First-principles data

the reaction Ru(C6H6)(tmm)* → Ru(CH2C(CH)CH2)(C6H6)* + H* on Ru(0001) precovered with 7.5 CO per nm² (1.59 nm² cell, tmm: trimethylenemethane) was studied in rev-vdW-DF2 (remark: this method missed its lab check on clean surfaces' barriers; any barrier to entering the layer is left out), where its energy of the transition state relative to the gas-phase reactant equals -1.49 eV. the reaction Rh(EtCp)(chd)* → Rh(cyclo[C(CHCH3)CHCHCHCH])(chd)* + H* on Rh(111) precovered with 7.6 CO per nm² (1.57 nm² cell, chd: 1,3-cyclohexadiene) was studied in optB88-vdW//rev-vdW-DF2 (remark: the same calculation in rev-vdW-DF2 missed its lab check on clean surfaces' barriers; any barrier to entering the layer is left out), where its energy of the transition state relative to the gas-phase reactant equals -1.64 eV.